Au atom inserted into amorphous InGaZnO₄, defect charge +2, E_F at mid-gap, mean over cells (lowest-energy site in each) | r2SCAN meta-GGA (remark: not checked against measurements; a learned potential made the glass; charge or spin leaves the guest in some cells) | dissolution energy relative to bulk Au: 1.22 eV | dissolution energy with respect to a free Au atom: -2.20 eV
amorphous Ga-Zn mixed oxide with a molar Ga-to-Zn ratio of 5:1, Ga atom (bonded to 4 O; 1.56 Å from the defect) at an O vacancy (charge +2; the missing O was bonded to 3 Ga; nearest metals Ga at 1.6 Å, Ga at 2.2 Å, Ga at 2.6 Å, Ga at 3.3 Å and Ga at 3.4 Å) | HSE06 on r²SCAN geometries (remark: such values missed their lab check; a learned potential made the glass; includes a lasting rearrangement of the glass) | C_Q(⁷¹Ga): 21.0 MHz
tetragonal (P42/nmc) ZrO2 with La on 6.25% of the cation sites, Sc on 6.25% of the cation sites and compensating vacancies on 3.12% of the O sites, stress-free, one quasi-random Zr28La2Sc2O62 cell | HSE06 on r²SCAN+rVV10 geometries (remark: the same calculation in r2SCAN+rVV10 missed its lab check; a more distorted form of the stress-free polar phase is lower; the tetragonal cell is distorted, and is tetragonal only on average) | E − E_Pca2_1: -18.9 meV per formula unit
reaction cyclo[C(CH₃)CH₂CH₂CH₂CH]* → cyclo[C(CH₃)CH₂CH₂CHCH]* + H* on Si-terminated HfSi(210) (axes b < c < a) | optB88-vdW//rev-vdW-DF2 (remark: the same calculation in rev-vdW-DF2 missed its lab check) | activation energy from the adsorbed reactant: 0.96 eV | E_TS relative to the gas-phase reactant: -0.05 eV
bixbyite diindium trioxide (Ia3̄), pair made of a substitutional N impurity at the O site and a substitutional Ga impurity at the In site, lowest-energy structure taken separately for each charge | HSE06 hybrid DFT (remark: the supercell may bias an open shell's anisotropy; not checked against measurements) | lowest (most negative or least positive) strain derivative of the formation energy among defect orientations, (001) biaxial tension, q = 0: 31 meV/% | (dE_f/dε_∥)_max over orientations, (001) biaxial strain, tension positive, q = 0: 95 meV/% | lowest slope of formation energy vs. tensile strain among defect orientations, uniaxial stress along [110], charge 0: -6 meV/% | dE_f/dε for uniaxial stress ∥ [110] (ε > 0 in tension, q = 0, max. over orientations): 34 meV/%
Nb2N (P-31m), Li migration by the interstitial mechanism | PBEsol on r²SCAN geometries (remark: not checked against measurements) | activation energy for migration within the (001) plane: 1.36 eV | migration energy for three-dimensional diffusion: 1.61 eV | solution energy at the highest saddle point, relative to bulk Li: 5.01 eV
gallium mononitride (GaN), pair made of a substitutional B impurity at the Ga site and a substitutional As impurity at the N site, charge +2, C1 symmetry, local vibrational mode: the 2nd highest of 8 | r2SCAN meta-GGA | ν_harm: 896 cm⁻¹ | mode wavenumber in the harmonic approximation (defect B as B-10 rather than B-11): 926 cm⁻¹ | ν̃_harm (¹⁴N → ¹⁵N at an N 1.55 Å from the defect B): 892 cm⁻¹
aluminium nitride (AlN), pair made of a substitutional C impurity at the N site and a substitutional Be impurity at the Al site, C1-symmetric defect with net charge +4 | PBEsol at r²SCAN's lattice | C–N separation averaged over 2 neighbours of the defect's carbon atom (72-site supercell, single-k-point sampling): 1.397 angstrom | Be–N separation averaged over 2 neighbours of the defect's beryllium atom (72-site supercell, single-k-point sampling): 1.676 angstrom